Calculations on the (001) surface of Sr2Zn2As3 (C2/m) (ending in Sr over As) with DFT (r2SCAN) yield a surface energy σ of 0.77 J/m^2.
With r2SCAN with HSE06 band edges, we obtain for C on O's site in CoNbO4 (C2/m) (site 4i at 0.26 0 0.64, in equilibrium with the phases into which the crystal would decompose) (remark: further charges may be stable) an energy of formation for net charge 0 with the electron chemical potential at the VBM of 7.12 eV.
Calculations on F on O's site in NdGa3(BO3)4 (R32) (site 9e at 0.85 0 0.5) with r2SCAN with HSE06 band edges (remark: further charges may be stable; 4f levels left out) yield a (+1/−1) defect level above the top of the valence band of 5.12 eV and a (+1/−1) defect level below the bottom of the conduction band of 1.52 eV.
With hybrid DFT (HSE06), we obtain for the SmCuS₂(010) surface (P2₁/c, No. 14) (terminated by Sm over S, from the bulk band edges) (remark: 4f levels left out) an ionisation energy of 3.91 eV.